crystal	space group	case	functional	work function [eV]	observed
(0 0 1)-oriented Co5 Ga6 surface	Immm, orthorhombic	12.0 Å slab	SOGGA	4.7	-
(0 0 1)-oriented C3 Mo1 Ti2 surface	Pnma, orthorhombic	4.6 Å slab	r²SCAN	4.2	-
(11-20)-oriented Pd4 Sc1 Sn2 Y1 surface	R-3m, rhombohedral	4.6 Å slab	HSE	3.4	-
(11-20)-oriented Pd1 Pt1 surface	P-6m2, hexagonal	9.5 Å slab	GGA-PBEsol	5.2	-
Ge1 Ir1 Zn2	-	(0001)-oriented slab, ≈8-Å-thick layer with the outermost Zn substituted by Hg, indices in the ordered crystal's lattice basis	LDA	5.4	-
(0 0 1)-oriented Al8 Ir2 W1 surface	Immm, orthorhombic	11.0 Å slab	TM	4.8	-
Mo2C	P-31m	(10-10) surface, 18.0 Å film	r²SCAN	4.4	Mo2C (phase not stated): work function 4.74 eV
(11-20)-oriented C2 Hf1 Ta1 V1 surface	R3m, rhombohedral	4.7 Å slab	r2SCAN+D3(BJ)-ATM	3.3	-
(0 1 0)-oriented Ca1 Ga1 Ir2 Y1 surface	Imm2, orthorhombic	8.6 Å slab	r2SCAN+D3(BJ)	3.5	-
(10-10)-oriented Al2 Ti3 W3 surface	R32, rhombohedral	4.1 Å slab	optB88-vdW	4.1	-
BaNiF$_{6}$ (barium hexafluoronickelate(IV))	-	(11-20)-oriented slab, ≈11 Å thick, F → Br substitution at the outermost F sites	BEEF-vdW	5.2	-
(11-20)-oriented Cu2 Ga2 Mg1 Sc1 surface	P-3m1, trigonal	4.2 Å slab	r²SCAN	4.3	-
(1 0 0)-oriented S1 Se5 Sn5 surface	C2/m, monoclinic	12.2 Å slab	r2SCAN-L	5.1	-
Ti6RhCu	I4/mmm	(100) surface, 4.3 Å film	GGA-PBEsol	4.1	-
(0 0 1)-oriented As5 Sc1 Y4 surface	I4/m, tetragonal	8.5 Å slab	HLE17	4.6	-
Ti6Bi2N	P-3m1	(0001) surface, 9.6 Å film	HSE	4.0	-
Ti3Mo3Ge2Si	P-62m	(10-10) surface, 12.0 Å film	r2SCAN+SOC	4.2	-
(0 0 1)-oriented Ga1 Ru2 V2 surface	Cmcm, orthorhombic	8.3 Å slab	optB86b-vdW	4.9	-
TiAl (titanium aluminide)	Pmma, orthorhombic	(0 1 0) surface plane, 5.8 Å slab	AM05	3.6	-
(11-20)-oriented As2 In2 Mg1 surface	P6$_{3}$/mmc, hexagonal	8.1 Å slab	LDA	4.3	-
(0001)-oriented Al4 Co2 Ir1 surface	R-3m, rhombohedral	12.9 Å slab	HSE12s	4.5	-
Rh5Pt3	P4/mmm	(110) surface, 5.7 Å film	optB88-vdW	5.5	-
Zr2RuZn	P4/mmm	(110) surface, 6.9 Å film	TASK	3.7	-
(0 0 1)-oriented Ag2 Cu5 surface	I4/mmm, tetragonal	11.9 Å slab	r²SCAN	4.2	-
La3Rh2NiSn3	P-62m	(10-10) surface, 6.5 Å film	HSE	2.3	-
(0 1 0)-oriented Ag1 Cr1 Se3 Sn1 surface	Cmcm, orthorhombic	21.5 Å slab	r²SCAN	4.7	-
Ir1 Ru1 Sc2	-	(110)-oriented slab, ≈9 Å thick, Ir → Ag substitution at the outermost Ir sites	r²SCAN	4.2	-
(10-10)-oriented La3 Pt2 Rh1 Sn3 surface	P-62m, hexagonal	6.6 Å slab	r²SCAN	2.7	-
(1 1 0)-oriented Mn1 Zr4 surface	I4/m, tetragonal	11.0 Å slab	vdW-DF-C09	3.0	-
(1 1 0)-oriented Mg2 Ni2 Sc3 surface	Cmmm, orthorhombic	3.6 Å slab	r²SCAN	3.6	-
NbCoAl	Pnma	(100) surface, 6.0 Å film	GGA-PBEsol	4.5	-
Eu1 Mg2	-	(10-10)-oriented slab, thickness ≈ 11 Å	HSE	3.0	-